DFT results

When the reaction B-O + HF → B-F + H-O of one molecule with one B-O bond in borophosphosilicate glass (BPSG) with 3 B and 2 P atoms per 14 Si atoms (Si28B6P4O75 cell) (at one 1.35 Å bond picked as typical, with the attacked B bonded to 3 O, and the leaving O to 1 B and 1 Si at an angle of 142° to the bond, with the molecule beside it, before it reacts) is calculated with r2SCAN+rVV10 (remark: the glass is a bond-switching model), the d(B–O) between the attacked and leaving atoms is 1.36 Å, the B···F separation of the attacked centre and the guest molecule's F is 4.22 Å, the F–H distance (F from the molecule, H the transferred atom) is 0.95 Å and the O(leaving)–H(transferred) distance is 2.78 Å.